Crystal & Space group & System & Theory & Remark & Result \\
\hline
dissociation of adsorbed CHCCH into adsorbed CHCC and H on Mo(321) & - & - & rev-vdW-DF2 & - & breaking C-H bond distance at the TS 1.54 Å; ν‡ (magnitude of the imaginary frequency, fixed slab) 1016 cm^-1; net atomic Bader charges summed over the adsorbate in the transition state -1.65 e; ΔZPE‡ (forward) -0.13 eV \\
gas-phase dissociation AlMe3(C2H4) → AlMe2(C2H4) + CH3 & - & - & ωB97M-V//ωB97X-D3(BJ) & not checked against measurements & dissociation energy at 0 K 2.73 eV \\
H2 adsorbed on C2H5-precovered Ru(0001) with 5.9 C2H5 per nm² & - & 1.02 nm² surface supercell & optB88-vdW//rev-vdW-DF2 & a rough estimate, and no saddle & energy barrier for the molecule to penetrate the adlayer, relative to the gas phase 0.24 eV \\
HfZrO4 & Pc & C on O's site next to F on O's site, an ordered alloy, in its lowest form at each charge & DD-r²SCAN & the supercell may bias an open shell's anisotropy; not checked against measurements & lowest principal value of the defect elastic dipole, q = -2, Fermi energy at the valence-band maximum (expansion positive) 5.7 eV; median eigenvalue of P_ij for q = -2 and E_F = E_v (positive = lattice expansion) 17.6 eV; elastic dipole tensor, max. principal value (q = -2, E_F at VBM, > 0 for expansion) 22.8 eV \\
C at the Σ5 (210)[001] symmetric tilt grain boundary of Cu (fcc) & - & solute in interstitial positions, 7.0 per nm² of boundary area & r²SCAN & - & shortest C–Cu interatomic distance 2.03 Å; Q_Bader of solute C -1.00 e; expansion normal to the boundary relative to the clean boundary 0.21 Å \\
AlN with dual cation substitution by Zn (25%) and Hf (25%) in the layered-hexagonal (h-BN-type) phase, layers held planar & - & zero stress, one Al24Zn12Hf12N48 special quasirandom structure (SQS) & r²SCAN+rVV10 & - & effective coordination of N atoms 4.3; mean bond length at N sites 2.016 Å \\
TiHF3/γ-TiAl(110) (Al-terminated) & - & - & rev-vdW-DF2 & this method missed its lab check & formation energy w.r.t. Ti(s) + HF(g) + H2(g) -6.53 eV \\
free pair of neutral hydrogen and rhodium atoms & - & zero of energy at infinitely separated atoms, lowest electronic state obtained & scalar-relativistic ωB97M-V & not checked against measurements & interatomic potential energy U(r) at r = 1.2 Å -1.359 eV; interatomic potential energy U(r) at r = 1.3 Å -2.352 eV \\
splitting of As(NH2)2⁺ in vacuum into neutral As(NH2) and the NH2 cation & - & - & ωB97M-V//ωB97X-D3(BJ) & not checked against measurements; a ground state's spin is unsure & dissociation energy D_0 7.63 eV \\
monoclinic ZrO2 & - & ruthenium-for-zirconium substitution (Ru_Zr) & HSE06 & less sure for a partly filled d or f shell; a charge may not be stable; the host's gap may be too narrow & E(2-/4-) - E_VBM 5.03 eV; E_CBM - E(2-/4-) 0.23 eV \\
tetragonal rutile SnO2 & - & magnesium-for-tin substitution (Mg_Sn), charge 0, spin 1, about C2v symmetry, nucleus: Sn with 6 O at 2.01 to 2.08 Å, 4.68 Å from the atom with the most spin, mean of 2 alike & PBEsol on HSE06 geometries & not a gapped ground state in this method; the isotropic part lacks core polarization & isotropic ¹¹⁹Sn hyperfine coupling constant A_iso 20.5 MHz; axial hyperfine parameter b(¹¹⁹Sn) in A∥ = a + 2b 0.22 MHz \\
amorphous Ga2O3 & - & Ga atom (bonded to 4 O; to 5 O without the defect; 1.97 Å from the defect) at an O vacancy (charge +2; the missing O was bonded to 3 Ga; nearest metals Ga at 1.7 Å, Ga at 2.0 Å, Ga at 2.0 Å, Ga at 3.0 Å and Ga at 3.5 Å) & LAK on r²SCAN geometries & such values missed their lab check; a learned potential made the glass; includes a lasting rearrangement of the glass & ⁷¹Ga NMR quadrupolar coupling parameter C_Q -8.1 MHz \\